DFT results

Q: What does DFT-r2SCAN give for a freestanding (110) thin film (t = 0.69 nm) of intermetallic PtAl (P2_13, cubic) (12 atomic planes, both surfaces ending in Al 0.65 Å above the adjacent Al/Pt plane as cut, [1-10] transport direction, at 300 K) (remark: not checked against measurements)?
A: The ballistic conductance per unit width is 4.90 G₀/nm, the area-normalized ballistic conductance is 0.551 ×10¹⁵ S/m², the (G_bal/A)/(G_bal/A)_bulk is 2.81 and the σ/σ_bulk in the constant relaxation time approximation with τ = τ_bulk is 1.99.

Task: estimate the rev-vdW-DF2 result for the reaction cyclo[CCHCHCHCHCH]* → CHCHCHCHCHC* on Ru/Si-terminated CsCl-type RuSi(110).
Answer: length of the breaking C-C bond at the TS 2.20 Å, ν‡ (magnitude of the imaginary frequency, fixed slab) 260 cm-1, net charge on the adsorbate at the saddle point (Bader partitioning) -1.16 e and zero-point energy correction to the forward activation energy -0.08 eV

Task: estimate the CCSD(T)//ωB97X-D3(BJ) result for the gas-phase dissociative ionization e⁻ + Se(NMe2)(OH) → Se(OH) + NMe2⁺ + 2 e⁻ (remark: not checked against measurements; a ground state's spin is unsure; the ion is taken intact, though it has a lower isomer).
Answer: thermochemical onset at 0 K 11.26 eV

Task: estimate the DFT (LDA) result for m-ZrO2 (space group P21/c) with substitutional La at 6.25% and Y at 6.25% of cation sites plus charge-compensating vacancies at 3.12% of O sites (σ = 0, single SQS configuration, Zr28La2Y2O62).
Answer: mean static relative permittivity at constant strain 20.0, smallest principal static relative permittivity, strain-clamped 17.3, middle principal static relative permittivity at fixed strain 20.4 and ε_max^S (static, largest principal value) 22.3

Q: What does LDA on r2SCAN geometries give for 1/2[1-10](111) slip in zinc sulphide (ZnS) (F-43m, cubic) (slip between the closely spaced atomic planes (glide set)) (remark: not checked against measurements)?
A: The unstable SFE with out-of-plane relaxation only is 3036 mJ/m².

Task: estimate the HSE06 ΔSCF on r2SCAN geometries result for an O atom (neighbours Ga at 1.90 Å (which has 4 O), Zn at 1.96 Å (4 O), Zn at 2.08 Å (3 O), In at 2.23 Å (5 O); 2.67 Å from the defect) at interstitial H (charge -1; as H on metal; nearest metals Zn at 1.6 Å, Zn at 1.7 Å, Ga at 3.0 Å, In at 3.1 Å and Zn at 3.1 Å) in low-density a-InGaZnO4 (ρ = 5.24 g/cm³) (remark: not checked against measurements; a learned potential made the glass; usually not the lowest form at this charge; includes a lasting rearrangement of the glass; without the cell's charged background, about 0.2 eV higher per unit of positive charge).
Answer: O 1s core-level shift (CLS) from the mean O binding energy in the pristine film 0.29 eV

Q: What does transition-state theory on r2SCAN+rVV10 give for trichloro(cyclopentadienyl)hafnium adsorbed on a full inhibitor layer of bis(dimethylamino)dimethylsilane (bound by SiMe2(NMe2)2 → SiC4H12N* + C2H6N*; 1.3 per nm²) on clean (110) facet of W (surface cell area 1.48 nm², p = 10 Pa) (remark: not checked against measurements; with estimated vibrations)?
A: The log10 of the fractional coverage of physisorbed or chemisorbed intact molecules in equilibrium with the gas at 250 °C, not counting reactions is -9.3.

Task: estimate the transition-state theory with Eckart tunneling on ωB97M-V//ωB97X-D3(BJ) result for the gas-phase reaction HfI4 + cyclo[OSiH2OSiH2OSiH2] → Hf(OSiH2OSiH2OSiH2I)I3 (second reactant: a molecular model of a siloxane ring of three Si; surface modeled: silica) (remark: not checked against measurements).
Answer: decadic logarithm of the reaction rate constant in cm³ per molecule per second at 100 °C in the high-pressure limit -23.0, decadic logarithm of the reaction rate constant in cm³ per molecule per second at 200 °C in the high-pressure limit -21.2, decadic logarithm of the reaction rate constant in cm³ per molecule per second at 300 °C in the high-pressure limit -20.1 and decadic logarithm of the reaction rate constant in cm³ per molecule per second at 400 °C in the high-pressure limit -19.2

Task: estimate the ωB97X-D3(BJ) result for gaseous RhCp(CO)(py) (name: carbonyl(cyclopentadienyl)(pyridine)rhodium).
Answer: minimum center–ligand bond length r(Rh–C) 1.828 Å, longest center-to-ligand Rh–C distance 2.306 Å, Rh–N distance 2.093 Å, carbon–rhodium–cyclopentadienyl angle 138 °, C–Rh–N valence angle 91 ° and θ(Cp-Rh-N) 131 °

Task: estimate the scalar-relativistic r2SCAN result for an isolated pair of neutral B and K atoms (lowest electronic state found).
Answer: highest occupied molecular orbital (HOMO) energy at r = 1.3 Å -4.12 eV, highest occupied molecular orbital (HOMO) energy at r = 1.4 Å -4.11 eV, highest occupied molecular orbital (HOMO) energy at r = 1.5 Å -3.87 eV, highest occupied molecular orbital (HOMO) energy at r = 1.6 Å -3.64 eV, highest occupied molecular orbital (HOMO) energy at r = 1.8 Å -3.29 eV and highest occupied molecular orbital (HOMO) energy at r = 2 Å -3.03 eV

Q: What does rev-vdW-DF2 give for the α-MoO3(010)-supported Ir_4 cluster (bare support) (lowest-energy structure found, unreacted with the surface) (remark: the same calculation in r2SCAN+rVV10 missed its lab check; rests on an intact structure that is metastable against reacting with the surface)?
A: The energy gain per atom on clustering of isolated adatoms (positive if clustering is favorable) is 0.58 eV, the adatom detachment energy (one atom, final state an isolated adatom) is 0.88 eV, the E_form per atom (vs. bulk metal) is 2.59 eV, the mean adsorption energy per atom relative to free atoms (positive = exothermic) is 5.12 eV and the fragmentation energy into adsorbed clusters of 2 and 2 atoms is 0.86 eV.

Q: What does r2SCAN+rVV10 give for Al:HfO2 in the non-polar Pbcn phase, with Al on 12.5% of cation sites and compensating V_O on 3.12% of O sites (σ = 0, single SQS configuration, Hf28Al4O62)?
A: The average QTAIM atomic charge of Al is 2.59 e, the average QTAIM atomic charge of Hf is 2.73 e and the average QTAIM atomic charge of O is -1.40 e.

Task: estimate the r2SCAN+rVV10 result for wurtzite AlN with Zn on 8.33% of the cation sites and Si on 8.33% of the cation sites (stress-free, one quasi-random Al40Zn4Si4N48 cell).
Answer: average QTAIM atomic charge of Al 2.50 e, average QTAIM atomic charge of Zn 1.10 e, average QTAIM atomic charge of Si 3.14 e and average QTAIM atomic charge of N -2.44 e

Task: estimate the r2SCAN-D4//PBE0-D3(BJ) result for the gas-phase reaction Cr(tfac)3 → Cr(tfac)2 + tfac (tfac: trifluoroacetylacetonato) (remark: not checked against measurements).
Answer: bond dissociation enthalpy, ΔH_298 355.4 kJ mol⁻¹

Task: estimate the DFT-r2SCAN result for Zn on Ta's site in Ta3N5 (Cmcm) (on the 8f site with 6 N neighbours at a mean 2.09 Å).
Answer: number of unpaired electrons in the +1 charge state 0.0, number of unpaired electrons in the 0 charge state 1, number of unpaired electrons in the -1 charge state 0.0 and number of unpaired electrons in the -3 charge state 0.0

Task: estimate the r2SCAN+rVV10 result for the reaction O-[C3H9Si]* + Mo(MeCp)(CO)2(NO) → O-Mo(CO)2(NO)* + [C3H9Si]MeCp (Mo(MeCp)(CO)2(NO) = dicarbonyl(methylcyclopentadienyl)(nitrosyl)molybdenum) at a full inhibitor layer of (dimethylamino)trimethylsilane (bound by SiMe3(NMe2) + H* → SiC3H9* + C2H7N; 2.7 per nm²) on OH-terminated amorphous Al2O3 (7.2 OH nm⁻²) (supercell area of 1.11 nm²) (remark: one patch of a glass that a learned potential made; the slab has a lower form).
Answer: net Bader charge of the reacting O atom at the TS -1.58 e, net Bader charge of the reacting Si atom at the TS 2.90 e, net Bader charge of the reacting Mo atom at the TS 1.74 e and net Bader charge of the reacting C atom at the TS -0.39 e